Relaxed structures from a DFT study of Zr(NEtMe)4 adsorbed on hydroxylated bixbyite In2O3(111), with 3.4 bridging OH per nm²

They can include metastable forms and reference structures, such as a clean host or a free molecule. Learned potentials proposed many of the starting structures, and made any amorphous part.

A slab (C12H44In48N4O78Zr), relaxed in r2SCAN+rVV10 with the first 49 atoms held:
187
Lattice="14.3236 0 0 -7.1618 12.4046 0 0 0 35" pbc="T T F"
H 4.276 0.312 5.001
H 11.913 3.546 5
H 5.291 8.563 5
H 0.086 6.326 5.257
H -1.729 9.163 5.256
H 1.632 9.319 5.257
O 4.125 0.157 5.938
O 12.12 3.493 5.937
O 5.232 8.755 5.94
O -0.043 6.332 6.211
O 1.694 9.202 6.211
O -1.659 9.272 6.21
O 3.449 5.996 6.622
O -3.696 6.417 6.621
O 0.241 12.394 6.621
O 8.838 3.029 6.812
O 5.363 3.233 6.812
O 7.277 6.14 6.812
O 10.528 0.131 6.859
O 2.008 3.218 6.858
O 8.942 9.053 6.859
In -1.904 5.331 7.169
In 3.492 8.091 7.17
In -1.595 11.385 7.169
In 3.666 1.933 7.328
In 7.031 1.986 7.265
In 10.812 2.209 7.328
In 9.084 5.096 7.264
In 5.364 5.319 7.264
In 7 8.26 7.328
In -0.003 8.269 7.389
In 1.7 5.216 7.525
In -3.497 8.32 7.525
In 1.79 11.269 7.525
In 0.347 2.245 7.673
In -5.394 10.978 7.673
In 5.04 11.583 7.672
O 1.87 0.644 7.817
O 12.826 1.298 7.816
O 6.782 10.46 7.818
O -0.257 4.351 8.133
O 3.517 10.007 8.134
O -3.268 10.448 8.133
O 5.279 0.783 8.196
O 11.002 4.181 8.196
O 5.197 7.437 8.195
O -1.653 7.294 8.305
O 1.667 7.327 8.305
O -0.021 10.185 8.306
O 7.329 2.237 9.333
O 5.453 4.94 9.328
O 8.724 5.192 9.337
O 10.546 1.838 9.54
O 3.471 2.349 9.527
O 7.45 8.205 9.52
O 1.94 4.896 9.689
O -3.907 8.276 9.69
O 1.96 11.644 9.705
O 0.302 2.034 9.839
O -5.551 11.143 9.831
O 5.25 11.642 9.85
In 12.549 1.353 10.141
In 2.045 0.869 10.177
In 5.386 1.311 10.183
In 10.502 4.038 10.206
In 5.568 7.081 10.211
In 6.89 10.183 10.161
In 0.005 4.151 10.307
In -3.582 10.337 10.305
In 3.557 10.303 10.337
In 7.163 4.12 10.365
In 8.776 1.182 10.512
In 3.813 4.231 10.455
In 1.788 6.945 10.466
In 8.903 6.98 10.459
In -2.062 7.39 10.451
In 0.286 10.465 10.456
O -0.286 6.265 10.777
O 1.862 9.013 10.834
O -1.6 9.536 10.76
O -1.924 3.409 10.927
O 5.203 9.047 10.962
O -3.27 12.392 10.959
O 6.856 0.067 11.061
O 10.84 5.92 11.129
O 3.766 6.423 11.124
O 5.604 3.037 11.386
O 8.894 3.27 11.389
O 6.992 6.016 11.377
O 1.615 0.963 12.323
O 12.685 0.995 12.252
O 7.284 10.443 12.257
O 0.276 3.965 12.483
O 3.321 4.075 12.457
O 9.029 7.458 12.464
O -3.869 10.178 12.475
O 3.504 10.636 12.484
O 9.088 0.761 12.61
O -1.871 7.624 12.785
O 0.347 10.306 12.798
In -0.35 6.037 12.946
O 1.492 6.984 12.85
In -1.779 9.691 12.926
In -1.677 3.061 13.092
In 2.067 9.101 13.118
In 5.388 9.483 13.131
In -3.737 12.334 13.114
In 7.143 0.085 13.165
In 7.125 12.348 13.234
In 3.518 6.067 13.311
In 10.655 6.334 13.321
In 10.988 0.138 13.402
In 5.198 3.185 13.447
In 7.281 6.29 13.447
In 8.76 9.279 13.448
In 1.879 2.924 13.459
In 8.975 2.941 13.463
O -2.001 5.058 13.78
O 3.849 8.132 13.764
O -1.843 11.621 13.786
O 7.027 2.129 13.902
O 8.953 5.032 13.9
O 5.47 5.235 13.913
O 3.665 1.835 14.04
O 10.905 2.257 14.017
O 6.934 8.291 14.053
O 5.504 11.396 14.231
O 0.013 1.956 14.393
O -5.452 11.387 14.404
O 2.215 4.74 14.722
O -4.09 8.109 14.714
H -0.376 8.26 14.877
H -0.383 10.007 15.115
O 2.633 11.998 15.234
H -0.138 1.972 15.344
H 1.511 6.974 15.329
H -5.392 11.498 15.359
H 9.463 0.458 15.506
H 2.5 4.629 15.634
H -4.343 7.892 15.616
C -0.087 9.063 15.579
N 1.381 9.06 15.701
H 4.926 11.032 15.686
H 5.06 8.351 15.939
H -0.213 11.774 15.886
C 1.843 7.712 16.068
H 2.933 7.677 16.075
H 7.349 1.051 16.237
H 11.688 0.645 16.612
H -1.972 8.87 16.567
H 6.68 10.18 16.617
C 7.145 0.074 16.699
N 4.741 10.955 16.728
C -0.916 8.884 16.848
Zr 2.389 10.621 16.855
H 13.328 0.096 16.993
H 1.472 7.379 17.045
C 5.34 8.54 16.979
H 6.194 0.169 17.242
H 6.175 7.872 17.2
C 5.761 9.979 17.187
C 5.1 12.313 17.176
H -0.701 7.943 17.358
H -0.759 9.712 17.544
H 4.508 8.283 17.638
N 1.036 11.993 17.577
H 8.165 2.394 17.843
H 9.822 1.796 17.967
H 12.067 0.04 18.242
H 5.982 10.166 18.239
H 1.162 8.928 18.282
C 8.854 1.831 18.474
C 8.342 0.42 18.762
N 2.862 10.021 18.782
C 1.784 9.121 19.167
H 7.37 0.494 19.279
H 8.979 2.389 19.404
H 2.198 8.137 19.448
H 1.868 12.322 19.446
H 4.567 10.945 19.568
C 3.821 10.2 19.84
H 0.355 10.541 19.957
H 4.354 9.263 20.074
C 0.845 9.617 20.264
H 0.074 8.868 20.458
H 3.356 10.544 20.773
H 1.371 9.796 21.202

A slab (C12H44In48N4O78Zr), relaxed in r2SCAN+rVV10 with the first 49 atoms held:
187
Lattice="14.3236 0 0 -7.1618 12.4046 0 0 0 35" pbc="T T F"
H 4.276 0.312 5.001
H 11.913 3.546 5
H 5.291 8.563 5
H 0.086 6.326 5.257
H -1.729 9.163 5.256
H 1.632 9.319 5.257
O 4.125 0.157 5.938
O 12.12 3.493 5.937
O 5.232 8.755 5.94
O -0.043 6.332 6.211
O 1.694 9.202 6.211
O -1.659 9.272 6.21
O 3.449 5.996 6.622
O -3.696 6.417 6.621
O 0.241 12.394 6.621
O 8.838 3.029 6.812
O 5.363 3.233 6.812
O 7.277 6.14 6.812
O 10.528 0.131 6.859
O 2.008 3.218 6.858
O 8.942 9.053 6.859
In -1.904 5.331 7.169
In 3.492 8.091 7.17
In -1.595 11.385 7.169
In 3.666 1.933 7.328
In 7.031 1.986 7.265
In 10.812 2.209 7.328
In 9.084 5.096 7.264
In 5.364 5.319 7.264
In 7 8.26 7.328
In -0.003 8.269 7.389
In 1.7 5.216 7.525
In -3.497 8.32 7.525
In 1.79 11.269 7.525
In 0.347 2.245 7.673
In -5.394 10.978 7.673
In 5.04 11.583 7.672
O 1.87 0.644 7.817
O 12.826 1.298 7.816
O 6.782 10.46 7.818
O -0.257 4.351 8.133
O 3.517 10.007 8.134
O -3.268 10.448 8.133
O 5.279 0.783 8.196
O 11.002 4.181 8.196
O 5.197 7.437 8.195
O -1.653 7.294 8.305
O 1.667 7.327 8.305
O -0.021 10.185 8.306
O 7.326 2.246 9.328
O 5.459 4.936 9.325
O 8.727 5.194 9.337
O 10.549 1.839 9.541
O 3.473 2.356 9.521
O 7.458 8.206 9.518
O 1.936 4.902 9.692
O -3.903 8.274 9.69
O 1.962 11.644 9.703
O 0.299 2.031 9.841
O -5.555 11.142 9.836
O 5.247 11.643 9.849
In 12.55 1.345 10.145
In 6.888 10.186 10.149
In 2.05 0.872 10.161
In 5.386 1.315 10.181
In 10.505 4.038 10.207
In 5.574 7.07 10.203
In 0.007 4.154 10.311
In -3.579 10.334 10.303
In 3.55 10.298 10.34
In 7.165 4.124 10.367
In 8.766 1.185 10.492
In 3.811 4.235 10.45
In 1.789 6.963 10.484
In 8.909 6.98 10.46
In -2.055 7.39 10.455
In 0.289 10.457 10.465
O -0.284 6.262 10.787
O -1.604 9.532 10.768
O -1.922 3.39 10.936
O 1.873 9.028 10.858
O 5.209 9.041 10.925
O -3.273 12.392 10.943
O 6.851 0.064 11.046
O 10.849 5.917 11.131
O 3.771 6.414 11.108
O 5.609 3.036 11.39
O 8.892 3.278 11.386
O 6.999 6.021 11.377
O 1.633 0.982 12.305
O 12.687 0.953 12.276
O 7.235 10.466 12.274
O 0.275 3.958 12.49
O 3.325 4.073 12.453
O 9.037 7.459 12.465
O -3.887 10.187 12.469
O 3.569 10.638 12.496
O 9.068 0.773 12.575
O 1.5 7.004 12.849
O -1.863 7.625 12.795
O 0.341 10.318 12.792
In -1.784 9.691 12.94
In -0.332 6.049 12.965
In -1.672 3.066 13.094
In 5.4 9.426 13.076
In -3.733 12.345 13.096
In 7.133 0.072 13.155
In 2.076 9.144 13.231
In 7.167 12.376 13.219
In 3.515 6.059 13.297
In -3.659 6.337 13.325
In 10.941 0.159 13.368
In 7.287 6.283 13.45
In 1.888 2.935 13.466
In 8.959 2.945 13.459
In 5.204 3.179 13.454
In 8.765 9.28 13.452
O 3.894 8.105 13.695
O -1.99 5.061 13.784
O -1.863 11.629 13.761
O 7.029 2.107 13.912
O 8.96 5.031 13.898
O 5.478 5.228 13.904
O 3.664 1.837 14.039
O 10.902 2.258 13.984
O 6.945 8.294 14.043
O 5.516 11.393 14.29
O 0.018 1.932 14.394
O -5.475 11.402 14.398
O 2.208 4.747 14.704
O -4.08 8.127 14.697
H -0.369 9.1 14.883
O 2.551 11.914 15.091
H 9.268 0.33 15.336
H -0.131 1.921 15.346
H 5.324 11.184 15.263
H 1.385 7.062 15.397
H -5.425 11.524 15.352
H 2.416 4.691 15.641
H -4.24 7.969 15.632
N 1.637 9.176 15.611
H 3.028 7.592 15.722
H 0.095 11.5 15.725
C 0.178 9.323 15.816
H 5.016 8.293 15.903
C 1.986 7.783 15.964
C -0.257 10.676 16.349
H 10.341 1.509 16.392
H -1.344 10.752 16.378
H -0.17 8.555 16.517
H 6.8 9.892 16.606
H 8.651 1.867 16.811
H 6.592 12.243 16.849
H 12.153 0.597 16.925
Zr 2.82 10.768 16.915
N 4.969 10.886 16.872
H 1.832 7.581 17.027
C 5.281 8.421 16.955
C 9.616 1.496 17.207
H 6.006 7.641 17.195
C 5.879 9.789 17.205
C 5.578 12.15 17.275
H 0.119 10.838 17.367
H 4.394 8.257 17.575
N 9.477 0.184 17.828
H 9.962 2.249 17.923
H 0.608 8.492 18.323
H 6.188 9.875 18.261
H 5.678 12.236 18.367
N 2.295 9.666 18.607
H 7.759 0.86 18.845
C 8.697 0.319 19.057
C 1.27 8.787 19.136
H 4.104 10.588 19.2
H 1.255 11.73 19.394
H 1.742 7.859 19.503
C 3.323 9.933 19.605
H 3.814 9.005 19.933
H -0.188 10.209 19.906
H 9.627 2.08 19.98
C 9.43 1.029 20.197
C 0.403 9.362 20.258
H 10.385 0.539 20.396
H 2.932 10.441 20.495
H -0.289 8.595 20.612
H 8.828 0.993 21.108
H 0.994 9.69 21.114

A slab (C12H44In48N4O78Zr), relaxed in r2SCAN+rVV10 with the first 49 atoms held:
187
Lattice="14.3236 0 0 -7.1618 12.4046 0 0 0 35" pbc="T T F"
H 4.276 0.312 5.001
H 11.913 3.546 5
H 5.291 8.563 5
H 0.086 6.326 5.257
H -1.729 9.163 5.256
H 1.632 9.319 5.257
O 4.125 0.157 5.938
O 12.12 3.493 5.937
O 5.232 8.755 5.94
O -0.043 6.332 6.211
O 1.694 9.202 6.211
O -1.659 9.272 6.21
O 3.449 5.996 6.622
O -3.696 6.417 6.621
O 0.241 12.394 6.621
O 8.838 3.029 6.812
O 5.363 3.233 6.812
O 7.277 6.14 6.812
O 10.528 0.131 6.859
O 2.008 3.218 6.858
O 8.942 9.053 6.859
In -1.904 5.331 7.169
In 3.492 8.091 7.17
In -1.595 11.385 7.169
In 3.666 1.933 7.328
In 7.031 1.986 7.265
In 10.812 2.209 7.328
In 9.084 5.096 7.264
In 5.364 5.319 7.264
In 7 8.26 7.328
In -0.003 8.269 7.389
In 1.7 5.216 7.525
In -3.497 8.32 7.525
In 1.79 11.269 7.525
In 0.347 2.245 7.673
In -5.394 10.978 7.673
In 5.04 11.583 7.672
O 1.87 0.644 7.817
O 12.826 1.298 7.816
O 6.782 10.46 7.818
O -0.257 4.351 8.133
O 3.517 10.007 8.134
O -3.268 10.448 8.133
O 5.279 0.783 8.196
O 11.002 4.181 8.196
O 5.197 7.437 8.195
O -1.653 7.294 8.305
O 1.667 7.327 8.305
O -0.021 10.185 8.306
O 7.313 2.272 9.319
O 5.456 4.958 9.334
O 8.716 5.231 9.326
O 10.545 1.843 9.515
O 3.479 2.345 9.527
O 7.45 8.218 9.537
O 1.952 4.881 9.683
O -3.905 8.293 9.708
O 1.946 11.637 9.688
O 0.293 2.01 9.845
O 5.245 11.65 9.838
O -5.548 11.12 9.858
In 12.53 1.345 10.148
In 6.867 10.194 10.129
In 2.054 0.861 10.159
In 5.414 1.298 10.198
In 10.5 4.051 10.197
In 5.566 7.076 10.205
In 0.01 4.133 10.3
In 3.55 10.337 10.307
In 8.753 1.199 10.438
In 7.169 4.149 10.365
In 1.789 6.925 10.448
In -3.543 10.328 10.351
In 3.824 4.22 10.461
In 8.912 7 10.489
In -2.046 7.422 10.48
In 0.232 10.484 10.481
O -0.287 6.242 10.748
O 1.877 9.019 10.774
O -1.929 3.38 10.919
O 5.175 9.043 10.934
O -1.615 9.534 10.867
O -3.272 12.386 10.925
O 6.89 0.078 11.09
O 10.82 5.936 11.108
O 3.77 6.428 11.133
O 5.607 3.053 11.377
O 8.892 3.345 11.374
O 7.021 6.06 11.384
O 12.631 0.935 12.296
O 1.654 0.97 12.32
O 7.123 10.528 12.257
O 9.138 0.868 12.443
O 0.291 3.927 12.467
O 3.34 4.076 12.464
O 9.065 7.518 12.536
O 3.582 10.67 12.485
O -3.874 10.214 12.594
O 1.49 6.963 12.798
O -1.867 7.568 12.774
O 0.378 10.234 12.802
In -0.346 6.008 12.916
In 2.085 9.082 12.95
In -1.685 3.011 13.071
In 5.314 9.432 13.089
In -3.654 12.385 13.072
In 14.297 0.026 13.215
In -1.726 9.631 13.229
In 7.337 0.043 13.278
In 3.498 6.059 13.324
In 10.688 6.275 13.283
In 8.645 9.391 13.316
In 8.966 2.962 13.444
In 10.811 0.175 13.47
In 1.902 2.944 13.469
In 5.239 3.177 13.452
In 7.276 6.296 13.457
O -1.763 11.726 13.638
O -2.002 4.984 13.677
O 3.767 8.149 13.781
O 7.06 2.151 13.894
O 8.946 5.054 13.904
O 5.47 5.254 13.9
O 10.889 2.264 14.047
O 6.901 8.337 13.999
O 3.67 1.858 14.059
O 0.017 1.958 14.4
O -5.658 11.366 14.421
O 5.431 11.464 14.392
O 2.208 4.791 14.714
O 1.909 11.937 14.714
O -3.91 7.624 15.023
H 0.233 7.899 15.058
H 0.662 9.611 15.3
H -3.493 10.728 15.315
H 5.494 11.337 15.345
H -0.134 1.983 15.352
H 9.627 7.222 15.417
H -5.638 11.419 15.381
H -0.627 4.606 15.511
N -1.411 9.163 15.535
H 2.468 4.718 15.637
C 0.009 8.795 15.649
H 1.844 12.238 15.625
H -1.052 11.246 15.764
H 11.43 3.984 15.869
H 7.9 6.324 16.291
C -1.597 10.439 16.265
C -3.068 10.799 16.316
H 0.094 5.957 16.36
C -0.628 5.139 16.475
H 8.672 8.782 16.489
H 6.616 7.518 16.552
C 11.35 4.644 16.744
H 10.352 5.089 16.718
N -1.949 5.682 16.71
H 0.302 8.598 16.689
H -3.212 11.819 16.679
Zr -2.578 7.63 16.847
C 7.495 7.056 17.003
H -3.645 10.133 16.97
H 0.891 3.845 17.316
H -1.196 10.335 17.282
C 8.549 8.113 17.35
H -0.759 3.295 17.622
C -0.123 4.18 17.554
H 11.407 4.028 17.651
N 9.842 7.573 17.713
H 7.182 6.494 17.884
H -0.053 6.965 18.14
H 8.154 8.74 18.171
H -0.108 4.653 18.538
N -1.654 8.26 18.646
H 9.168 5.931 18.891
C 9.793 6.831 18.961
C -0.403 7.591 18.96
H -2.895 10.83 19.011
H -3.527 6.505 19.249
H 0.401 8.311 19.188
H -4.064 9.518 19.214
C -3.187 9.997 19.651
H -0.503 6.936 19.842
H 9.396 7.446 19.785
C -2.044 9.014 19.827
H -1.17 9.572 20.203
H -2.3 8.308 20.638
H -3.467 10.408 20.622

A slab (C12H44In48N4O78Zr), relaxed in r2SCAN+rVV10 with the first 49 atoms held:
187
Lattice="14.3236 0 0 -7.1618 12.4046 0 0 0 35" pbc="T T F"
H 4.276 0.312 5.001
H 11.913 3.546 5
H 5.291 8.563 5
H 0.086 6.326 5.257
H -1.729 9.163 5.256
H 1.632 9.319 5.257
O 4.125 0.157 5.938
O 12.12 3.493 5.937
O 5.232 8.755 5.94
O -0.043 6.332 6.211
O 1.694 9.202 6.211
O -1.659 9.272 6.21
O 3.449 5.996 6.622
O -3.696 6.417 6.621
O 0.241 12.394 6.621
O 8.838 3.029 6.812
O 5.363 3.233 6.812
O 7.277 6.14 6.812
O 10.528 0.131 6.859
O 2.008 3.218 6.858
O 8.942 9.053 6.859
In -1.904 5.331 7.169
In 3.492 8.091 7.17
In -1.595 11.385 7.169
In 3.666 1.933 7.328
In 7.031 1.986 7.265
In 10.812 2.209 7.328
In 9.084 5.096 7.264
In 5.364 5.319 7.264
In 7 8.26 7.328
In -0.003 8.269 7.389
In 1.7 5.216 7.525
In -3.497 8.32 7.525
In 1.79 11.269 7.525
In 0.347 2.245 7.673
In -5.394 10.978 7.673
In 5.04 11.583 7.672
O 1.87 0.644 7.817
O 12.826 1.298 7.816
O 6.782 10.46 7.818
O -0.257 4.351 8.133
O 3.517 10.007 8.134
O -3.268 10.448 8.133
O 5.279 0.783 8.196
O 11.002 4.181 8.196
O 5.197 7.437 8.195
O -1.653 7.294 8.305
O 1.667 7.327 8.305
O -0.021 10.185 8.306
O 7.324 2.237 9.336
O 5.453 4.94 9.329
O 8.725 5.192 9.339
O 10.545 1.835 9.547
O 3.474 2.354 9.527
O 7.454 8.207 9.523
O 1.942 4.887 9.688
O -3.903 8.276 9.694
O 1.955 11.652 9.704
O 0.298 2.028 9.841
O -5.554 11.141 9.84
O 5.263 11.645 9.844
In 2.05 0.872 10.17
In 5.386 1.315 10.186
In 12.548 1.347 10.153
In 10.499 4.036 10.21
In 5.571 7.073 10.209
In 6.893 10.181 10.169
In 0.001 4.147 10.306
In -3.58 10.336 10.312
In 3.576 10.326 10.309
In 7.163 4.122 10.37
In 0.267 10.481 10.444
In 8.768 1.188 10.518
In 3.815 4.233 10.467
In 1.783 6.929 10.455
In 8.907 6.979 10.466
In -2.06 7.388 10.457
O -0.294 6.255 10.774
O 1.869 9.028 10.774
O -1.601 9.537 10.781
O -1.927 3.393 10.931
O 5.201 9.039 10.954
O -3.268 12.393 10.955
O 6.847 0.062 11.076
O 10.84 5.918 11.136
O 3.766 6.429 11.127
O 5.599 3.042 11.392
O 8.888 3.272 11.397
O 7 6.019 11.378
O 1.633 0.983 12.312
O 12.678 0.955 12.282
O 7.226 10.471 12.29
O 0.272 3.961 12.48
O 3.319 4.088 12.471
O 9.033 7.472 12.469
O -3.881 10.193 12.481
O 3.574 10.659 12.456
O 9.059 0.761 12.61
O 1.494 6.995 12.787
O -1.859 7.623 12.794
O 0.361 10.279 12.831
In -0.336 6.042 12.96
In 2.101 9.104 12.951
In -1.783 9.684 12.958
In -1.676 3.072 13.09
In 5.373 9.441 13.127
In -3.727 12.345 13.113
In 7.135 0.077 13.191
In 7.158 12.382 13.229
In 3.499 6.078 13.33
In 10.658 6.339 13.332
In 10.937 0.165 13.42
In 1.88 2.942 13.47
In 8.954 2.953 13.481
In 5.196 3.196 13.458
In 7.282 6.29 13.452
In 8.754 9.29 13.459
O -1.992 5.067 13.785
O 3.793 8.157 13.77
O -1.843 11.614 13.793
O 7.014 2.129 13.91
O 8.952 5.043 13.9
O 5.462 5.251 13.903
O 3.66 1.845 14.041
O 10.901 2.286 13.969
O 6.922 8.294 14.037
O 5.513 11.399 14.313
O 0.02 1.956 14.39
O -5.471 11.409 14.403
O 2.16 4.809 14.691
O -4.085 8.134 14.689
H 1.431 8.345 15.19
O 2.731 11.903 15.183
H -0.133 1.954 15.342
H -1.006 8.613 15.33
H 0.992 10.075 15.287
H 5.302 11.321 15.317
H -5.43 11.521 15.359
H 9.383 0.258 15.503
H 2.299 4.801 15.642
H -4.177 8.016 15.639
C 1.035 9.143 15.862
C -0.395 8.741 16.232
H 4.954 8.662 16.202
H 10.03 2.509 16.3
H 6.901 10.32 16.335
H 7.095 0.976 16.483
H 8.302 2.848 16.546
H 13.703 0.37 16.633
H -0.426 7.789 16.762
H 0.012 11.654 16.834
H -0.866 9.502 16.857
N 5.112 11.242 16.942
H 12.062 0.938 16.96
H 2.645 7.323 17.007
N 1.944 9.318 16.968
C 9.265 2.729 17.052
H 6.359 8.076 17.079
C 5.563 8.821 17.098
C 6.14 10.222 17.131
C 7.408 0.239 17.238
C 12.793 0.165 17.227
Zr 2.967 11.11 17.304
H 9.512 3.692 17.505
N 8.814 0.324 17.589
C 2.19 8.075 17.674
H 4.942 8.645 17.978
H 6.764 0.386 18.121
C 9.195 1.62 18.108
H 1.271 7.639 18.086
H 6.678 10.382 18.078
H 13.068 0.301 18.284
H 2.87 8.246 18.507
H 10.174 1.528 18.597
H 8.49 1.93 18.899
N 3.317 10.769 19.338
H 1.255 10.449 19.407
H 5.392 10.76 19.568
C 2.09 10.585 20.106
C 4.49 10.685 20.172
H 8.793 0.252 20.493
H 2.159 9.644 20.68
H 4.53 9.726 20.716
H 4.538 11.479 20.931
C 1.744 11.729 21.054
H 0.805 11.523 21.573
H 2.515 11.876 21.812

A slab (C12H44In48N4O78Zr), relaxed in r2SCAN+rVV10 with the first 49 atoms held:
187
Lattice="14.3236 0 0 -7.1618 12.4046 0 0 0 35" pbc="T T F"
H 4.276 0.312 5.001
H 11.913 3.546 5
H 5.291 8.563 5
H 0.086 6.326 5.257
H -1.729 9.163 5.256
H 1.632 9.319 5.257
O 4.125 0.157 5.938
O 12.12 3.493 5.937
O 5.232 8.755 5.94
O -0.043 6.332 6.211
O 1.694 9.202 6.211
O -1.659 9.272 6.21
O 3.449 5.996 6.622
O -3.696 6.417 6.621
O 0.241 12.394 6.621
O 8.838 3.029 6.812
O 5.363 3.233 6.812
O 7.277 6.14 6.812
O 10.528 0.131 6.859
O 2.008 3.218 6.858
O 8.942 9.053 6.859
In -1.904 5.331 7.169
In 3.492 8.091 7.17
In -1.595 11.385 7.169
In 3.666 1.933 7.328
In 7.031 1.986 7.265
In 10.812 2.209 7.328
In 9.084 5.096 7.264
In 5.364 5.319 7.264
In 7 8.26 7.328
In -0.003 8.269 7.389
In 1.7 5.216 7.525
In -3.497 8.32 7.525
In 1.79 11.269 7.525
In 0.347 2.245 7.673
In -5.394 10.978 7.673
In 5.04 11.583 7.672
O 1.87 0.644 7.817
O 12.826 1.298 7.816
O 6.782 10.46 7.818
O -0.257 4.351 8.133
O 3.517 10.007 8.134
O -3.268 10.448 8.133
O 5.279 0.783 8.196
O 11.002 4.181 8.196
O 5.197 7.437 8.195
O -1.653 7.294 8.305
O 1.667 7.327 8.305
O -0.021 10.185 8.306
O 7.314 2.242 9.329
O 5.444 4.945 9.328
O 8.719 5.211 9.328
O 10.55 1.845 9.525
O 3.481 2.341 9.526
O 7.446 8.215 9.523
O 1.941 4.883 9.691
O -3.907 8.281 9.69
O 1.958 11.645 9.69
O 0.291 2.023 9.847
O -5.557 11.14 9.845
O 5.26 11.645 9.845
In 2.056 0.872 10.171
In 5.414 1.277 10.208
In 12.535 1.345 10.166
In 10.504 4.05 10.207
In 5.559 7.073 10.207
In 6.886 10.184 10.165
In 0.001 4.139 10.314
In -3.581 10.332 10.314
In 3.571 10.336 10.312
In 7.16 4.132 10.359
In 8.763 1.197 10.467
In 3.816 4.214 10.464
In 1.785 6.925 10.455
In 8.901 6.989 10.461
In -2.06 7.395 10.453
In 0.268 10.488 10.455
O -0.294 6.255 10.775
O 1.885 9.021 10.776
O -1.602 9.529 10.776
O -1.93 3.39 10.947
O 5.187 9.039 10.947
O -3.267 12.38 10.955
O 6.879 0.047 11.135
O 10.84 5.935 11.13
O 3.761 6.423 11.137
O 5.601 3.039 11.374
O 8.887 3.33 11.375
O 6.992 6.029 11.371
O 12.637 0.939 12.299
O 1.645 0.988 12.309
O 7.196 10.474 12.294
O 9.141 0.847 12.471
O 0.273 3.957 12.495
O 3.324 4.066 12.467
O 9.018 7.49 12.463
O -3.873 10.185 12.493
O 3.585 10.662 12.484
O 1.488 6.973 12.82
O -1.869 7.626 12.817
O 0.372 10.206 12.816
In -0.357 6.034 12.951
In 2.109 9.081 12.956
In -1.761 9.693 12.954
In -1.678 3.041 13.107
In 5.356 9.436 13.107
In -3.695 12.326 13.119
In 7.155 12.396 13.213
In 7.334 0.005 13.327
In 3.501 6.05 13.329
In 10.644 6.347 13.321
In 8.965 2.949 13.444
In 5.236 3.162 13.443
In 7.282 6.282 13.439
In 10.85 0.166 13.472
In 1.887 2.92 13.465
In 8.743 9.308 13.465
O -2.019 5.05 13.763
O 3.787 8.143 13.787
O -1.783 11.619 13.776
O 7.054 2.119 13.899
O 8.956 5.045 13.897
O 5.47 5.231 13.898
O 3.685 1.83 14.039
O 6.899 8.29 14.024
O 10.895 2.271 14.05
O -0.001 1.935 14.396
O -5.499 11.418 14.394
O 5.476 11.439 14.363
O 2.207 4.761 14.722
O -4.142 8.107 14.718
O 1.932 11.915 14.721
H -0.236 1.927 15.347
H 5.667 11.254 15.324
H -5.44 11.604 15.362
H -4.306 7.933 15.649
H 2.449 4.7 15.651
H 1.858 12.15 15.65
H -0.042 4.18 15.857
H -3.563 10.308 15.991
H 6.602 8.943 16.106
H 3.2 1.169 16.173
H 11.563 2.22 16.223
H -1.729 4.348 16.341
H -2.631 11.739 16.426
H 4.328 9.52 16.555
H 1.695 1.851 16.72
C -0.705 4.309 16.715
C -3.166 10.88 16.833
H 7.874 9.87 16.878
H 3.914 11.188 16.87
C 2.483 1.139 17.001
C 6.824 9.57 16.98
N 5.958 10.753 17.032
H 11.662 0.695 17.077
C 11.945 1.756 17.141
H -0.475 5.28 17.162
C 4.555 10.37 17.215
N -5.255 12.216 17.224
N -0.93 1.875 17.297
H -2.438 10.248 17.349
Zr 14.205 0.022 17.684
C -0.514 3.201 17.742
C -4.275 11.295 17.795
H 2.976 1.521 17.908
H 6.743 8.95 17.883
H 11.417 2.182 18.006
H 0.538 3.153 18.045
H -4.798 10.399 18.148
H -1.083 3.457 18.651
H 3.144 9.734 18.729
C 4.194 10.024 18.656
H -3.826 11.761 18.687
H 4.795 9.192 19.028
H 4.367 10.883 19.309
H 7.63 10.385 19.619
N 6.91 12.359 19.725
H 13.022 1.708 20.091
C 7.334 11.13 20.367
C 13.585 0.957 20.653
H 1.058 2.156 20.764
H 6.519 10.683 20.955
H -6.129 11.268 21.033
H 12.872 0.493 21.354
C 0.365 1.655 21.444
H 0.937 0.947 22.047
H -0.056 2.403 22.119
